{"compound": "La4Co2Sn", "space_group": "Cc", "method": "r2SCAN", "La-5d N(EF) per eV per La atom": 0.47, "La-4f N(EF) per eV per La atom": 0.051, "Co-3d N(EF) per eV per Co atom": 0.36, "Sn-5s N(EF) per eV per Sn atom": 0.013, "Sn-5p N(EF) per eV per Sn atom": 0.34}